With PBE, we obtain for CuMnVTi [P4mm, No. 99] an average DOS within approximately ±0.2 eV of the Fermi level of 1.066 states/eV per atom and an average v<sub>F</sub> of 2.217 10⁵ m/s.
Calculations on HfZrO3S [Pmm2] with PBE (remark: doubtful: it relaxed to a cell whose proportions differ from the given one's by over 8%) yield an effective mass of electrons of 0.96 mₑ.